DFT results

VIrCo in P63/mmc, hexagonal by hybrid DFT (HSE06) (remark: without LO-TO splitting) => maximum zone-center phonon frequency (no LO-TO splitting) 292 cm^-1
Ca2CuZn6 in P-3m1, trigonal by SevenNet-l3i5 (machine-learned potential) => lowest zone-center optical phonon frequency (negative if imaginary) 67.39 cm^-1